With HSEsol, we obtain for HfNbC2 in R-3m (+3% biaxial strain in the (11-20) plane, other dimensions held) (remark: doubtful: the average over energy may be far from the value at the Fermi level itself, and can even change the other way) a DOS within ~0.2 eV of EF of 0.291 states/eV per atom.